a-InGaO (In:Ga = 1:1), In atom (bonded to 5 O; 3.09 Å from the defect) at interstitial H (charge +1; as a hydroxyl; nearest metals In at 2.5 Å, Ga at 2.7 Å, In at 2.7 Å, In at 2.8 Å and Ga at 2.9 Å) / r²SCAN (remark: such values missed their lab check, which had only other elements; a learned potential made the glass) / ¹¹⁵In nuclear quadrupole coupling constant (C_Q) 163 MHz / η (EFG) 0.81
amorphous Nb2O5, reaction Nb-O + HF → Nb-F + H-O of one molecule with one Nb-O bond, mean over 3 typical bonds / rev-vdW-DF2 on r2SCAN+rVV10 geometries (remark: the same calculation in r2SCAN+rVV10 missed its lab check on reaction energies; a learned potential made the glass; the search is unsure in glasses with a metal; many such bonds gave no path; at some sites the attacked bond doesn't fully break) / reaction energy relative to the gas-phase molecule and the pristine glass (negative = exothermic) -0.32 eV
reaction CH* → C* + H* on Si-terminated tetragonal WSi2(112) precovered with 4.8 F per nm², slab area 1.24 × 10⁻¹⁴ cm² per cell / rev-vdW-DF2 (remark: the surface itself rearranges) / C-H bond length in the transition state (breaking bond) 1.85 angstrom / imaginary frequency of the transition state (magnitude, rigid slab) 682 cm^-1 / net adsorbate charge at the transition state from Bader analysis -2.04 e / zero-point energy correction to the forward activation energy -0.15 eV
OH adsorbed on Ir(211) precovered with 1.6 acac per nm², 1.82 nm² cell, acac: acetylacetonate / rev-vdW-DF2 (remark: the layer has a lower arrangement that the search missed; the search may have missed a lower arrangement of the layer) / shortest O–Ir bond length between adsorbate and surface 2.11 angstrom / O-H bond length of the adsorbed species 0.98 angstrom
H-covered (0001) surface of InN, reaction GaCl(g) + H* → GaHCl* (insertion in a surface bond) at a surface In atom, H adatoms at 0.75 per surface atom, 1.30 nm² cell / r2SCAN+rVV10 / ΔZPE‡ (transition state minus adsorbed state) 0.01 eV / zero-point correction to E_TS, with the separated reactants as the zero of energy 0.04 eV / zero-point energy correction to the adsorption energy before reaction 0.03 eV / zero-point energy correction to the reaction energy from the separated reactants to the product 0.06 eV
the reaction HfH(NH2)(Cp)* → HfH(Cp)* + NH2* on Hf/N-terminated HfN(100) / RPBE//rev-vdW-DF2 / reaction barrier measured from the adsorbed reactant 1.29 eV
a-InZnO (In:Zn = 5:1), In atom (with a share of the trapped electrons; neighbours O at 2.19, 2.21, 2.22, 2.49 and 2.55 Å; nearest metal In at 2.81 Å; 3.54 Å from the defect) at interstitial H (charge -1; as a hydroxyl; nearest metals Zn at 2.4 Å, In at 2.6 Å, In at 2.9 Å, In at 3.0 Å and In at 3.0 Å) / HSE06 ΔSCF on r2SCAN geometries (remark: not checked against measurements; a learned potential made the glass; the structure isn't a minimum in HSE06; it may ionize in a larger cell; metals trap two of the electrons, and in HSE06 such forms are almost never as stable as charge +1; includes a lasting rearrangement of the glass; without the cell's charged background, about 0.2 eV higher per unit of positive charge) / In 3d XPS binding energy shift vs. the mean over In atoms in the defect-free film -0.32 eV
monoclinic Ga2O3, Ca_Ga center, charge +1, spin 1, on the Ga site with 6 O at a mean 2.00 Å, about C1 symmetry, nucleus: Ga with 4 O at 1.81 to 1.88 Å, 3.59 Å from the atom with the most spin / r2SCAN on HSE06 geometries (remark: the isotropic part lacks core polarization; in a test radical the isotropic part was over 25% off the all-electron value) / isotropic hyperfine parameter a(⁶⁹Ga) -32.7 MHz / ⁶⁹Ga anisotropic hyperfine parameter b (A∥ = a + 2b) -0.53 MHz
Si2H6* dissociation into SiH3SiH2* and H* on Si-terminated TaSi2(10-12) with 9.2 preadsorbed Cl atoms per nm², slab area 1.53 × 10⁻¹⁴ cm² per cell / harmonic transition-state theory on rev-vdW-DF2 (remark: this method missed its lab check on clean surfaces' barriers; the surface itself rearranges; the layer rearranges into a lower form than its reference; it may split as it lands; the layer has a lower arrangement that the search missed; counts from the reactant's rearranged layer; the top may be too high, as its layer is in a higher form than the reactant's; may include a further rebuilding of the surface; the layer is metastable; no saddle was found on the path) / log10 of the forward rate constant in s⁻¹ at 200 °C -5.9 / log10 of the forward rate constant in s⁻¹ at 300 °C -3.1 / log10 of the forward rate constant in s⁻¹ at 400 °C -1.1
polar orthorhombic HfO2 (Pca2_1), (N_O + H_i) complex, charge +1, spin 1/2, on the O site with 3 Hf at a mean 2.10 Å, about C1 symmetry, nucleus: O with 4 Hf at 2.12 to 2.31 Å, 2.56 Å from the atom with the most spin / r2SCAN on HSE06 geometries (remark: this charge is never the stable one; the electron may be partly the host's own) / e²qQ/h for ¹⁷O -1.01 MHz / Voronoi atomic spin population ρ 0.032 electrons
La2Si2O7 (amorphous), reaction Si-O + HBr → Si-Br + H-O of one molecule with one Si-O bond, state: pre-reaction complex, site: one bond selected for low TS energy, length: 1.66 Å, attacked Si neighbours: 4 O, leaving O neighbours: 2 Si, bond angle at leaving O: 123° / r2SCAN+rVV10 (remark: a learned potential made the glass; other bonds change too; the molecule is no longer intact at the start) / distance between the attacked Si and the leaving O 1.74 angstrom / Si–Br_mol distance at the attacked Si 3.31 angstrom / distance between the Br of the molecule and the transferred H 1.81 angstrom / distance between the leaving O and the transferred H 1.05 angstrom
initially unpassivated InP(110) with oxygen adsorbed to an areal density of 4.1 atoms/nm², removal of one surface atom as PO(g), periodic surface cell, 1.47 nm² in area / rev-vdW-DF2//r2SCAN+rVV10 (remark: not checked against measurements; a rebuilt layer, which a real surface needn't reach; an upper bound) / ΔE_removal at the most favorable site found, with any ligands drawn from the surface 4.38 eV
Cu substituting for Co at the Σ3 (112)[1-10] symmetric tilt grain boundary of fluorite CoSi2, boundary loaded with 0.96 solute atoms per nm² / PBEsol + Landauer transport (remark: the same calculation in r2SCAN missed its lab check on pure metals' clean boundaries; may not be converged) / ΔRA relative to the clean boundary -0.010 fΩ m² / specific resistance 1.59 fΩ m² / average reflection probability R 56.5 % / specific Landauer conductance (per unit area) 0.3556 ×10¹⁵ S/m²
Cr adatom on freestanding monolayer 1T-HfS2 / rev-vdW-DF2 (remark: such values missed their lab check) / (0/1-) thermodynamic transition level above the valence band edge 1.28 eV / (0/1-) thermodynamic transition level below the conduction band edge -0.06 eV / ε(0/-1) − E_vac -5.24 eV
otherwise H-covered 4H-SiC(000-1) with bilayer steps, reaction BH2* → BH* + H* (decomposition of an adsorbed fragment; the group's H moves to a surface Si atom that is two bonds from its site) at two neighbouring atoms of a step's edge (Si-BH2 and bare Si), 2.62 nm² cell / ωB97M-V//r2SCAN+rVV10 (remark: not checked against measurements) / net energy change on reaction, ΔE 0.39 eV
amorphous In-Ga-Zn-O (In:Ga:Zn = 2:1:3), Zn atom (with a share of the trapped electrons; neighbours O at 2.00, 2.02 and 2.09 Å; nearest metal In at 2.70 Å; 4.98 Å from the defect) at interstitial H (charge -1; as a hydroxyl; nearest metals Zn at 2.5 Å, Zn at 2.5 Å, In at 2.7 Å, Ga at 2.7 Å and Zn at 3.2 Å) / LAK ΔSCF on r2SCAN geometries (remark: not checked against measurements; a learned potential made the glass; it may ionize in a larger cell; metals trap two of the electrons, and in HSE06 such forms are almost never as stable as charge +1; without the cell's charged background, about 0.2 eV higher per unit of positive charge) / Zn 2p XPS binding energy shift vs. the mean over Zn atoms in the defect-free film -0.45 eV
α-quartz GeO2 (P3_121), (N_O + N_O) complex, charge +1, spin 1/2, about C1 symmetry, nucleus: O with 2 Ge at 1.73 to 1.75 Å, 2.72 Å from the atom with the most spin / r2SCAN on HSE06 geometries (remark: in a test radical the isotropic part was over 25% off the all-electron value) / isotropic hyperfine parameter a for ¹⁷O -22.6 MHz / anisotropic part b of the ¹⁷O hyperfine interaction (A∥ = a_iso + 2b) -2.18 MHz
zinc-blende GaAs (F-43m), O on As's site next to Si on Ga's site, charge 0, Cs symmetry, local vibrational mode: the highest of 4, shared by the defect's O and Si / HSE06 at r2SCAN's lattice / vibrational wavenumber in the harmonic approximation using a cell with 64 sites and a single k point 892 cm^-1
transition state of the gas-phase protolysis Ni(CH2CHCH2)Cp + HN(CH3)2 → Ni(N(CH3)2)Cp + CH3CHCH2, singlet PES / ωB97X-D3(BJ) / distance between the Ni and C atoms of the bond being broken 2.07 angstrom / Mayer bond index of the breaking Ni···C bond 0.90 / distance between the H and N atoms of the bond being broken 1.40 angstrom / Mayer bond index of the breaking H···N bond 0.27 / r(Ni–N) for the bond being formed 1.88 angstrom / Mayer bond order of the forming Ni-N bond 0.66
TiN(111) where the next N layer is entirely NH, reaction N-H* + TiF4 → N-TiF3* + HF (first ligand exchange), slab model with a 0.93 nm² lateral cell / transition-state theory on rev-vdW-DF2//r2SCAN+rVV10 (remark: r2SCAN+rVV10 missed its lab check on barriers; a higher saddle may lie on the way; the products lie above the transition state; the saddle covers only a later part of the step) / decadic logarithm of the rate per available site in 1/s, from the gas phase over the barrier, at 1 Torr and 300 °C 4.1 / decadic logarithm of the rate per available site in 1/s, from the gas phase over the barrier, at 1 Torr and 400 °C 3.6 / log10[k(100 °C)/s⁻¹], starting from the first state of the path 5.3 / log10[k(200 °C)/s⁻¹], starting from the first state of the path 6.9 / log10[k(300 °C)/s⁻¹], starting from the first state of the path 8.0 / log10[k(400 °C)/s⁻¹], starting from the first state of the path 8.7
a-InGaO (In:Ga = 1:2), O atom (bonded to 2 In and 1 Ga at 1.80 to 2.29 Å), sample 6, generated by quenching, no defect introduced / r²SCAN (remark: such values missed their lab check; a learned potential made the glass) / C_Q (e²qQ/h) of ¹⁷O -4.25 MHz / η (EFG) 0.36
H/Ge(110), reaction GaCl3(g) + H* → GaCl2* + HCl(g) (exchange with a surface group; the two bonds swap partners) at a surface Ge atom, slab model with a 1.36 nm² lateral cell / transition-state theory on RPBE//r2SCAN+rVV10 (remark: not checked against measurements) / decadic logarithm of the rate per available site in 1/s, from the gas phase over the barrier, at 1 Torr and 300 °C -10.7 / decadic logarithm of the rate per available site in 1/s, from the gas phase over the barrier, at 1 Torr and 400 °C -8.8 / decadic logarithm of the rate per available site in 1/s, from the gas phase over the barrier, at 1 Torr and 500 °C -7.3
Si0.5Ge0.5(100) with Si–OH and Ge–H on every dimer, alternating sides along the dimer row, surface Si atom (bonded to O and Ge, and to 2 F of the adsorbate; 0.4 Å below the adsorbate-free surface's top heavy atom) beside reacted F2 (split into 2 × F (on Si)), at a coverage of 0.82/nm² / r2SCAN ΔSCF on r2SCAN+rVV10 geometries (remark: one random arrangement of the alloy; other products may be lower) / BE(Si 2p3/2) relative to E_vac of the surface prior to adsorption (single-line experimental calibration) 106.58 eV / XPS chemical shift of Si 2p3/2 from the substrate component 2.95 eV / initial-state part of BE(Si 2p3/2) − BE(substrate Si 2p3/2) 1.40 eV / Si 2p3/2 core-level shift from the substrate line (final-state part only) 1.55 eV
amorphous HfO2 on monolayer WSe2, Se vacancy (charge 0; 1.6 Å into the monolayer WSe2 from the interface; nearest its centre are W at 2.4 Å, W at 2.4 Å and W at 2.5 Å) in a stack / PBEsol on HSE06+D3(BJ) geometries (remark: atoms' shifts narrowly missed their lab check; one small model of the interface) / change in W 4f binding energy on introducing the defect (initial-state model, 2-atom average at 2.4 Å from the defect centre) 0.06 eV / initial-state W 4f binding energy shift due to the defect, for a single atom 2.5 Å from the defect centre 0.05 eV / initial-state O 1s binding energy shift due to the defect, for a single atom 3.0 Å from the defect centre -0.05 eV / change in Se 3d binding energy on introducing the defect (initial-state model, 2-atom average at 3.1 Å from the defect centre) 0.01 eV / change in Se 3d binding energy on introducing the defect (initial-state model, 3-atom average at 3.2 Å from the defect centre) -0.01 eV / initial-state Se 3d binding energy shift due to the defect, for a single atom 3.3 Å from the defect centre 0.00 eV